Within LC-ωPBE, GdBiSO2 (Cm) is found to have a largest local magnetic moment (spin contribution) of 6.809 μB. The O_N defect (next to 3 Hf and 3 V) in Hf2TiVN4 (R-3m, rhombohedral) (6.25% O) was studied in PBEsol (remark: doubtful), where its largest local magnetic moment (spin contribution) equals 1.002 μB. The (100) surface of Mg4NiO5 (C2/m, monoclinic) (8.6 Å film) was studied in HSE06, where its largest local magnetic moment (spin contribution) equals 1.675 μB. Within HSE06, the V_Zn^{0} defect in Fr4ZnP2 (R-3m, rhombohedral) (28-atom cell) (remark: doubtful: differences from other cells or methods may come from unequal k-meshes, smearings or other settings) is found to have a largest local magnetic moment (spin contribution) of 0.758 μB.